Calculated properties

1. subsurface interstitial N under the Si-terminated hexagonal MoSi2(10-11) surface, weakest-bound N at 5.6 atoms/nm² (4/cell), most stable subsurface site at depth ≤ 2.15 Å, others still adsorbed: RPBE on rescaled rev-vdW-DF2 geometries (remark: the same calculation in rev-vdW-DF2 missed its lab check on pure metals; the layer reconstructs the surface, and other reconstructions may be lower; metastable, as a structure with another adatom moved lies lower; reference state: metastable, as a structure with another adatom moved lies lower) energy with respect to surface-adsorbed N 0.64 eV
2. N absorbed interstitially just under the (10-11) surface of Ru, weakest-bound N at 4.5 atoms/nm² (3/cell), most stable subsurface site at depth ≤ 2.15 Å, others still adsorbed: r2SCAN+rVV10 on rescaled rev-vdW-DF2 geometries (remark: the same calculation in rev-vdW-DF2 missed its lab check on pure metals) energy with respect to surface-adsorbed N 1.82 eV
3. N absorbed interstitially just under the (100) surface of Mo, weakest-bound N at 5.0 atoms/nm² (4/cell), most stable subsurface site at depth ≤ 2.15 Å, others still adsorbed: rev-vdW-DF2 (remark: this method missed its lab check on pure metals) energy with respect to surface-adsorbed N 2.31 eV
4. subsurface interstitial N under the Co/Si-terminated CoSi(100) surface, 1.3 N atoms/nm², most stable site 2.15 to 4.3 Å deep: r2SCAN+rVV10 on rescaled rev-vdW-DF2 geometries (remark: the same calculation in rev-vdW-DF2 missed its lab check on pure metals; the slab may have a lower magnetic state) energy with respect to surface-adsorbed N 2.55 eV
5. N in a subsurface interstitial site below the Si-terminated (021) surface of C49-TiSi2, axes a < c < b, the most weakly bound atom of an adsorbed layer of 9.8 N atoms/nm² (8 per cell), with the others left on the surface, most stable site up to 2.37 Å deep: RPBE on rescaled rev-vdW-DF2 geometries (remark: the same calculation in rev-vdW-DF2 missed its lab check on pure metals; the real surface would probably be partly covered by its own adatoms; the layer reconstructs the surface, and other reconstructions may be lower; a whole plane shifted sideways, so it may depend on the slab's size; reference state: metastable, as a structure with one of the layer's atoms under the surface lies lower) energy with respect to surface-adsorbed N -0.22 eV